Computed values

We ran GGA-PBEsol on the point defect Ge_Sn in Ba2Ir2SnSi in P4mm (substituted fraction x = 1/4) and found that its density of states within about 0.4 eV of the Fermi level is 0.597 states/eV per atom.
We ran GGA-PBEsol on La2Ir2Pt4Zn in C2/m and found that its volume is 18.3 Å³/atom.
When double perovskite Sc2MnNiO6 is calculated with r²SCAN (remark: not the ground state), the largest spin moment on one atom is 2.696 μB.
We ran AM05 on the point defect P_O (4-fold site) in dicalcium stannate in Pbam (substituted fraction x = 1/16) and found that its net spin moment of the cell is 1 μB and its largest spin moment on one atom is 0.667 μB.